DFT results

Within PBEsol, Sc₂Ir₃Ga intermetallic (R3̄m) is found to have a B0 of 200 GPa.